DFT results

1. 4H-carborundum, interstitial Co, 4H polytype, charge +1, spin 1, about C3v symmetry, nucleus: C with 4 Si at 1.89 to 1.95 Å and 1 Co at 2.29 Å, 2.29 Å from the atom with the most spin, mean of 3 alike: HSE06 ¹³C isotropic hyperfine parameter a_iso 20.9 MHz, dipolar part of the ¹³C hyperfine interaction, (A∥ − A_iso)/2 3.15 MHz, site spin magnetisation (Voronoi-cell integration) 0.040 electrons, atomic s spin population ρs (PAW sphere) 0.006 electrons, l = 1 component of the spin population in the atom's PAW sphere 0.020 electrons